First-principles data

| compound | symmetry | system | functional | remark | result |
|---|---|---|---|---|---|
| CHN5O3 | Cc, no. 9 | -1.6% uniaxial strain along [001] | DFT (LDA) | - | hole mass (harmonic mean over directions) 4.089 m_e |
| Sr9Te2SeC9 | P-62m, no. 189 | on the lattice of Ca9Te2SeC9 | SCAN+rVV10 | - | hole mass (harmonic mean over directions) 0.467 m_e |
| Rb2InBiBr6 | Fm-3m, no. 225 | - | LAK | - | hole mass (harmonic mean over directions) 0.109 m_e; median energy of the optical transitions 3.734 eV |
| SiGe5N8 | Pm | - | DFT-HSE06 | doubtful: two programs disagree under PBEsol | hole mass (harmonic mean over directions) 7.023 m_e |
| Pb2Sn2SSe3 | P4mm, no. 99 | - | DFT-r2SCAN | doubtful: the gap is so narrow that the bands may be inverted | hole mass (harmonic mean over directions) 0.349 m_e |
| SbTaO4 | Cmc2_1, no. 36 | - | mBJ | doubtful | hole mass (harmonic mean over directions) 2.474 m_e |
| Lu2S3 | R-3m, no. 166 | +1% biaxial strain in the (0001) plane | r²SCAN+rVV10 | - | hole mass (harmonic mean over directions) 0.834 m_e |
| Sr6N2BiSb | Fm-3m | - | DFT-PBEsol | doubtful: the gap is so narrow that the bands may be inverted | hole mass (harmonic mean over directions) 0.159 m_e |
| H3PO4 | Cm | at 1 GPa | DFT (LDA) | doubtful: it relaxed to a cell whose proportions differ from the given one's by over 8% | hole mass (harmonic mean over directions) 2.056 m_e |
| cubic BaTiO3 | Pm-3m | at 4 GPa | DFT-PBEsol | doubtful | hole mass (harmonic mean over directions) 1.085 m_e |
| YAuO2 | P63/mmc | - | DFT-PBEsol | doubtful | hole mass (harmonic mean over directions) 0.787 m_e |
| Sc2GaAlN4 | P4mm | - | HLE17 | - | hole mass (harmonic mean over directions) 0.414 m_e |
| SrCaZr2O6 | I-42m, no. 121 | - | DFT-PBEsol | - | hole mass (harmonic mean over directions) 0.957 m_e |
| C4H9NO2Se | P-1, no. 2 | at 1.5 GPa | r²SCAN+D3(BJ) | doubtful | hole mass (harmonic mean over directions) 2.277 m_e |
| CAl4I6O | R3m, no. 160 | - | r²SCAN+D3(BJ) | - | hole mass (harmonic mean over directions) 0.888 m_e |
| RbAlSe2O8 | P-3m1, no. 164 | at 4 GPa | DFT-PBEsol | doubtful | hole mass (harmonic mean over directions) 2.628 m_e |